Calculated properties

Task: estimate the the bands' velocities (r2SCAN, with PBEsol's spin-orbit correction) result for HfTa2C3 in Immm.
Answer: plasma energy in r2SCAN, with any correction for spin-orbit coupling 6.77 eV